Calculated properties

| formula | system | functional | remark | result |
|---|---|---|---|---|
| methylated a-SiO$_2$ (SiOCH model) with 2.8 Si-CH$_3$ and 1.4 OH per nm² | reaction PhCOOH → C7H5O2* + H* (by O-H scission, opening one of the surface's Si-O bonds; PhCOOH = benzoic acid), in-plane cell area 1.45 nm² | r2SCAN+rVV10 | this method missed its lab check on barriers; one patch of a glass that a learned potential made; the slab may have a lower form | activation barrier (from the adsorbed state) 1.66 eV; transition-state energy (relative to the separated reactants) 0.76 eV |
| otherwise H-terminated Si(001)-(2×1) with rebonded SB steps | reaction Si2H5* + H* → SiH2* + SiH4(g) (elimination from an adsorbed fragment; the group's SiH3 leaves with the other site's H) at two neighbouring rebonded atoms at a step's foot (Si-Si2H5 and Si-H), in-plane supercell area 4.73 nm² | HSE06-D3(BJ)//r2SCAN+rVV10 with a CCSD(T) cluster correction | not checked against measurements | activation barrier 2.91 eV; reverse barrier (from the adsorbed products) 1.86 eV |